DFT results

DFT-r2SCAN gives monoclinic Sc6PS3 [#11] a cell volume per atom of 19.3 Å^3/atom.
r²SCAN+rVV10 predicts that KNaCeBr6 [P42nm] has a hole effective mass mh* in the (001) plane of 2.3 mₑ and a hole effective mass along [001] of 3.2 mₑ.